Computed values

[r2SCAN] Re1 S3 Te1 W1 in P21/m, monoclinic, two-dimensional crystal, 3-layer stack: near-Fermi-level density of states (DOS, window half-width ≈ 0.2 eV) = 0.393 states/eV per atom
[vdW-DF-cx] Co2 Mo1 Ta3 in Fmm2, orthorhombic: near-Fermi-level density of states (DOS, window half-width ≈ 0.2 eV) = 0.878 states/eV per atom